Simulation summary

rhombohedral CdInPSe in #160 by strained cells' stresses (r2SCAN) -> longitudinal elastic stiffness given to AMSET 91 GPa
chalcopyrite LiGaTe2 in I-42d by strained cells' stresses (r2SCAN+rVV10) -> longitudinal elastic stiffness given to AMSET 51 GPa
Ge3TeSe2 in P3m1 by strained cells' stresses (r2SCAN+rVV10) -> longitudinal elastic stiffness given to AMSET 76 GPa
monoclinic MgHg2Te3 in #9 by strained cells' stresses (r2SCAN+rVV10) -> longitudinal elastic stiffness given to AMSET 58 GPa
tetragonal Ga4GeSb2Te in #121 by strained cells' stresses (r2SCAN) -> longitudinal elastic stiffness given to AMSET 98 GPa
rhombohedral LuZnPO in #166 by strained cells' stresses (r2SCAN) -> longitudinal elastic stiffness given to AMSET 185 GPa
monoclinic NaSb in #14 by strained cells' stresses (r2SCAN) -> longitudinal elastic stiffness given to AMSET 36 GPa
MgCdZn2Te4 in I-42m by strained cells' stresses (r2SCAN) -> longitudinal elastic stiffness given to AMSET 68 GPa
rhombohedral ScAlCO in #166, temperature: 300, bands: hse06, carriers: electrons, doping: 19 by strained cells' stresses (r2SCAN) -> longitudinal elastic stiffness given to AMSET 358 GPa
monoclinic HgCd2Te3 in #9 by strained cells' stresses (r2SCAN+rVV10) -> longitudinal elastic stiffness given to AMSET 61 GPa
monoclinic Sr3Ge2P4 in #14 by strained cells' stresses (r2SCAN+rVV10) -> longitudinal elastic stiffness given to AMSET 105 GPa
monoclinic Mg2BN2Br in #15 by strained cells' stresses (r2SCAN) -> longitudinal elastic stiffness given to AMSET 116 GPa
tetragonal Ag2ZnSiTe4 in #82 by strained cells' stresses (r2SCAN) -> longitudinal elastic stiffness given to AMSET 70 GPa
orthorhombic KNaTe in #62 by strained cells' stresses (r2SCAN) -> longitudinal elastic stiffness given to AMSET 34 GPa
AgZnGaSe3 in C2221, temperature: 900, bands: hse06, carriers: electrons, doping: 19 by strained cells' stresses (r2SCAN) -> longitudinal elastic stiffness given to AMSET 90 GPa
orthorhombic Mg2InPN4 in #31 by strained cells' stresses (r2SCAN) -> longitudinal elastic stiffness given to AMSET 272 GPa
hexagonal ordered In0.25Ga0.75Te in #186 by strained cells' stresses (r2SCAN+rVV10) -> longitudinal elastic stiffness given to AMSET 46 GPa
LaYO2(O2) in Cm by strained cells' stresses (r2SCAN) -> longitudinal elastic stiffness given to AMSET 218 GPa
α-HfW2O8 by strained cells' stresses (r2SCAN) -> longitudinal elastic stiffness given to AMSET 148 GPa
rhombohedral Ba4PdO6 in #167 by strained cells' stresses (r2SCAN) -> longitudinal elastic stiffness given to AMSET 137 GPa
monoclinic CsPO3 in #14 by strained cells' stresses (r2SCAN+rVV10) -> longitudinal elastic stiffness given to AMSET 47 GPa
tetragonal AgCd2AlS4 in #121 by strained cells' stresses (r2SCAN) -> longitudinal elastic stiffness given to AMSET 89 GPa
monoclinic Cu2CdGeTe2S2 in #5 by strained cells' stresses (r2SCAN) -> longitudinal elastic stiffness given to AMSET 96 GPa
monoclinic SbS2 in #4 by strained cells' stresses (r2SCAN+rVV10) -> longitudinal elastic stiffness given to AMSET 42 GPa